1. YScPd (P-62m): r2SCAN meta-GGA Pd Bader charge -2.82 e
2. ZrPdZn (Pnma, orthorhombic): r2SCAN meta-GGA Pd Bader charge -1.49 e